[GGA-PBEsol] Li2SrAsH (space group Cmcm), (100) surface, 6.3 Å film: calculated VBM–CBM gap = 1.41 eV
[HSE] CuNiSr2, (10-10)-oriented film, approximately 7 Å thick, indexed in the ordered unit cell, with Co on the outermost Cu sites: calculated VBM–CBM gap = 0.00 eV
[r²SCAN+D3(BJ)] MoS8W2Zr (space group Pmm2, #25): calculated VBM–CBM gap = 0.00 eV
[HSE06+D3] silicon monosulfide (space group Cmc21, #36), ultrathin sheet, layer count 4: calculated VBM–CBM gap = 0.90 eV
[HSE] CdCN2 (space group R-3m), (11-20) surface, 8.8 Å film: calculated VBM–CBM gap = 3.34 eV
[GGA-PBEsol] (010) CuO3V surface (space group Cm, #8), 7.8 Å thick layer (remark: doubtful: the gap is so narrow that the bands may be crossed or inverted): calculated VBM–CBM gap = 0.03 eV
[MS-PBEl] Pt2Sn (space group I4/mmm, #139): calculated VBM–CBM gap = 0.00 eV
[PBEsol+DMFT] CoHfInIr (space group F-43m, #216): calculated VBM–CBM gap = 0.00 eV
[HSE] Na3LaAs2 (space group C2/m): calculated VBM–CBM gap = 1.52 eV
[r²SCAN] (100) AlAsGa4P4 surface (space group I-4m2, #119), 5.8 Å thick layer: calculated VBM–CBM gap = 0.56 eV
[HISS] MgTe4Y2 (space group C2/m, #12): calculated VBM–CBM gap = 1.89 eV
[BEEF-vdW] Ge6MoWZr8 (space group I-42m, #121): calculated VBM–CBM gap = 0.00 eV